Computed values

At the DFT-r2SCAN level, Ni3Be4 in P42/mnm shows a cell volume per atom of 9.2 A^3/atom.

According to DFT-r2SCAN, LuCuAl2 in Cmcm has a cell volume per atom of 17.1 A^3/atom.

At the r2SCAN+D4 level, Sb(NH3)Cl5 in Cm shows a cell volume per atom of 22.6 A^3/atom.

According to DFT-PBE, Lu2Ni6B in Fm-3m has a cell volume per atom of 13.0 A^3/atom.

According to DFT-r2SCAN, Ca2ZnAl2N4 in P63/mmc has a cell volume per atom of 12.6 A^3/atom.

At the r2SCAN+U level, Ba2Ni2O5 in P3m1 shows a cell volume per atom of 15.2 A^3/atom.

According to r2SCAN+U, Li4CuFe3O8 in R-3m has a cell volume per atom of 9.0 A^3/atom.

At the DFT-r2SCAN level, rock-salt CsBr in Fm-3m shows a cell volume per atom of 49.0 A^3/atom.

According to DFT-r2SCAN, Ca3As4 in Fdd2 has a cell volume per atom of 24.8 A^3/atom.

According to DFT-PBE, Na2Gd6C3F8 in P-3m1 has a cell volume per atom of 15.9 A^3/atom.

According to DFT-r2SCAN, ScMo2Fe6Ga4 in Immm has a cell volume per atom of 14.0 A^3/atom.

At the DFT-r2SCAN level, Gd8C8Br3 in Pmm2 shows a cell volume per atom of 20.2 A^3/atom.